First-principles data

We ran r²SCAN on the 193Ir Mössbauer resonance in Ti3Rh2IrGa3 [P-62m, hexagonal] and found that its Ir isomer shift relative to Ir metal is 0.05 mm/s.